First-principles data

GaMe3 adsorbed on fluorinated monoclinic HfO2(001), with 7.6 bridging F per nm², coverage 0.95 per nm², intact
functional: r²SCAN+rVV10
remark: one of several forms of this termination; the surface is metastable, as it has a lower form
shortest C_ads–Hf_surf bond distance: 2.51 Å
shortest Ga_ads–O_surf bond distance: 2.02 Å
largest adsorption-induced change in Ga-C bond length: 0.156 Å